First-principles data

Crystal & Symmetry & Functional & Largest local magnetic moment (spin contribution) [Bohr magnetons] \\
\hline
Mg3Mn20B6 & Fm-3m, No. 225 & PBE & 1.500 \\